Calculations on orthorhombic La₄PdPtN₄ (Cmmm, orthorhombic) with HSE12s (remark: doubtful: it includes the strain energy of another functional's geometry) yield a mixing energy relative to La₂PtN₂ and La₂PdN₂ in the I4/mmm structure of -1.253 meV/atom.